First-principles data

bare ruthenium(0001), tricarbonyl(trimethylenemethane)ruthenium adsorbed on a full inhibitor layer of C6H6 (bound by C6H6 → C6H6*; 2.5 per nm²), less one molecule per cell,, in-plane cell area 1.57 nm² by transition-state theory on rev-vdW-DF2//r²SCAN+rVV10 (remark: not checked against measurements; with estimated vibrations) -> E_a(molecular desorption, 250 °C) in the Arrhenius rate law 3.52 eV, common logarithm of k_des in s⁻¹ for the molecularly adsorbed species leaving intact at 150 °C -23.7, common logarithm of k_des in s⁻¹ for the molecularly adsorbed species leaving intact at 250 °C -15.7, common logarithm of k_des in s⁻¹ for the molecularly adsorbed species leaving intact at 350 °C -10.3
a-Si3N4 with 4.3 NH2/nm² and 4.3 NH/nm², bis(ethylcyclopentadienyl)ruthenium adsorbed on a full inhibitor layer of dichlorodimethylsilane (bound by SiMe2Cl2 + H* → SiC2H6Cl* + HCl; 2.6 per nm²), in-plane cell area 1.16 nm² by transition-state theory on r²SCAN+rVV10 (remark: not checked against measurements; one patch of a glass that a learned potential made; the slab has a lower form; with estimated vibrations) -> E_a(molecular desorption, 250 °C) in the Arrhenius rate law 0.70 eV, log10 of the pre-exponential factor for molecular desorption in s⁻¹ at 250 °C 18.2, common logarithm of k_des in s⁻¹ for the molecularly adsorbed species leaving intact at 150 °C 9.8, common logarithm of k_des in s⁻¹ for the molecularly adsorbed species leaving intact at 250 °C 11.5, common logarithm of k_des in s⁻¹ for the molecularly adsorbed species leaving intact at 350 °C 12.5
OH-terminated amorphous HfO2 (6.7 OH nm⁻²), bis(cyclopentadienyl)dimethylhafnium adsorbed on a full inhibitor layer of butanethiol (bound by BuSH + OH* → C4H9S* + H2O; 3.3 per nm²), less one molecule per cell,, in-plane cell area 1.19 nm² by transition-state theory on ωB97M-V//r²SCAN+rVV10 (remark: not checked against measurements; one patch of a glass that a learned potential made; with estimated vibrations) -> E_a(molecular desorption, 250 °C) in the Arrhenius rate law 0.83 eV, common logarithm of k_des in s⁻¹ for the molecularly adsorbed species leaving intact at 150 °C 7.9, common logarithm of k_des in s⁻¹ for the molecularly adsorbed species leaving intact at 250 °C 9.8, common logarithm of k_des in s⁻¹ for the molecularly adsorbed species leaving intact at 350 °C 11.1
OH-terminated amorphous SiO2 (4.1 OH nm⁻²), ethanethiol adsorbed, in-plane cell area 1.45 nm² by transition-state theory on ωB97M-V//r²SCAN+rVV10 (remark: not checked against measurements; one patch of a glass that a learned potential made; the slab has a lower form) -> E_a(molecular desorption, 250 °C) in the Arrhenius rate law 0.68 eV, common logarithm of k_des in s⁻¹ for the molecularly adsorbed species leaving intact at 150 °C 8.0, common logarithm of k_des in s⁻¹ for the molecularly adsorbed species leaving intact at 250 °C 9.6, common logarithm of k_des in s⁻¹ for the molecularly adsorbed species leaving intact at 350 °C 10.6, common logarithm of k_des in s⁻¹ for the molecularly adsorbed species leaving intact at 450 °C 11.3
OH-terminated amorphous Al2O3 (7.2 OH nm⁻²), MoCl5 adsorbed on a full inhibitor layer of butyltrihydroxysilane (bound by Si(nBu)(OH)3 + OH* → SiC4H11O3* + H2O; 3.6 per nm²), less one molecule per cell,, in-plane cell area 1.11 nm² by transition-state theory on optB88-vdW//r²SCAN+rVV10 (remark: not checked against measurements; one patch of a glass that a learned potential made; the reference layer relaxed to a lower form; the slab has a lower form; with estimated vibrations) -> E_a(molecular desorption, 400 °C) in the Arrhenius rate law 1.41 eV, common logarithm of k_des in s⁻¹ for the molecularly adsorbed species leaving intact at 250 °C 3.4, common logarithm of k_des in s⁻¹ for the molecularly adsorbed species leaving intact at 400 °C 6.5, common logarithm of k_des in s⁻¹ for the molecularly adsorbed species leaving intact at 550 °C 8.4
bare tungsten(110), bis(tert-butylimido)bis(dimethylamido)molybdenum adsorbed, in-plane cell area 1.48 nm² by transition-state theory on rev-vdW-DF2//r²SCAN+rVV10 (remark: this method missed its lab check on desorption) -> E_a(molecular desorption, 250 °C) in the Arrhenius rate law 4.85 eV, common logarithm of k_des in s⁻¹ for the molecularly adsorbed species leaving intact at 150 °C -33.3, common logarithm of k_des in s⁻¹ for the molecularly adsorbed species leaving intact at 250 °C -22.2, common logarithm of k_des in s⁻¹ for the molecularly adsorbed species leaving intact at 350 °C -14.7, common logarithm of k_des in s⁻¹ for the molecularly adsorbed species leaving intact at 450 °C -9.4